First-principles data

With MS2, we obtain for L12 Ni3Ge (remark: doubtful) a D(E) averaged from about 0.2 eV below to about 0.2 eV above EF of 0.547 states/eV per atom.

Calculations on Ir2Pd2GeSi in P-6m2, hexagonal with r²SCAN yield a D(E) averaged from about 0.2 eV below to about 0.2 eV above EF of 0.483 states/eV per atom.

With LDA, we obtain for WHfN2 in P-6m2, hexagonal (sheared by +1.12% between the [0001] and [11-20] axes) a D(E) averaged from about 0.2 eV below to about 0.2 eV above EF of 0.347 states/eV per atom, a mean Fermi velocity ⟨vF⟩ of 2.802 10⁵ m/s, a total energy per atom referenced to zero strain of 0.746 meV atom⁻¹ and a tangential stress of 1.983 GPa.

With PBEsol, we obtain for rock-salt ZrN in Fm-3m a D(E) averaged from about 0.2 eV below to about 0.2 eV above EF of 0.340 states/eV per atom and a mean Fermi velocity ⟨vF⟩ of 10.05 10⁵ m/s.

Calculations on Pt3Co3Fe2 in P4mm, tetragonal (under uniaxial strain of -0.5% in the [100] direction) with PBEsol yield a D(E) averaged from about 0.2 eV below to about 0.2 eV above EF of 0.827 states/eV per atom, a spin polarization P close to the Fermi level of -35.45 %, a highest spin moment of any atom of 2.898 μ_B, a total energy per atom referenced to zero strain of 0.171 meV atom⁻¹ and a tension-positive uniaxial stress of -0.923 GPa.

With PBE, we obtain for Nb2VN3 in Cm (+2% uniaxial strain along [001]) a D(E) averaged from about 0.2 eV below to about 0.2 eV above EF of 0.154 states/eV per atom, a total energy per atom referenced to zero strain of 5.815 meV atom⁻¹ and a tension-positive uniaxial stress of 9.127 GPa.

With LDA, we obtain for CSi2 in Imma, orthorhombic a D(E) averaged from about 0.2 eV below to about 0.2 eV above EF of 0.304 states/eV per atom.

Calculations on Nb4TiC2N3 in P-6m2 with rSCAN yield a D(E) averaged from about 0.2 eV below to about 0.2 eV above EF of 0.477 states/eV per atom, a spin polarization P close to the Fermi level of 13.67 % and a highest spin moment of any atom of 0.148 μ_B.